Computed values

ScOF in Pmn2_1, No. 31 | DFT-r2SCAN | bulk modulus: 158 GPa
lanthanum nickel sulfide (La2NiS) in Cmcm, No. 63 | DFT-r2SCAN | bulk modulus: 58 GPa
Cu3GeSe4 in I-42m, No. 121 | DFT-r2SCAN | bulk modulus: 72 GPa
zinc-blende CoN | DFT-r2SCAN | bulk modulus: 198 GPa
sodium aluminum antimonide (NaAlSb4) in Pnma, No. 62 | r2SCAN+rVV10 | bulk modulus: 27 GPa
tantalum niobium indium antimonide (TaNb5InSb) in Cmmm, No. 65 | DFT-r2SCAN | bulk modulus: 173 GPa
neodymium thorium boride (Nd7ThB48) in P4/mmm, No. 123 | DFT-r2SCAN | bulk modulus: 184 GPa
hafnium vanadium oxide (HfVO4) in C2/m, No. 12 | r2SCAN+U | bulk modulus: 152 GPa